Calculations on TiZrPb2O6 (P4/mmm) (under 6 GPa pressure) with PBE yield a ΔV/V of -3.400 %.

Calculations on Cd5SeTe4 (I4/mmm) (under 2 GPa pressure) with r2SCAN yield a ΔV/V of -3.334 %.